HfTa2Nb2C5 in Cm | PBEsol | density of electronic states g(E) within roughly 0.2 eV on either side of the Fermi level: 0.311 states/eV per atom
ordered Hf0.5Zr0.5O2 in Pc | RPBE (remark: doubtful: it includes the strain energy of another functional's geometry) | enthalpy of formation: -3.2 eV per atom
Mn6InSn in P-6m2 | SCAN (remark: not the ground state) | magnetic moment per atom: 2.4 μ_B/atom
BaPdNiAs2 in I-4m2, -1% (110) biaxial strain | MACE-MPA-0 (machine-learned potential) | elastic strain energy: 0.940 meV atom⁻¹ | half-trace of the in-plane stress tensor (compression negative): -0.694 GPa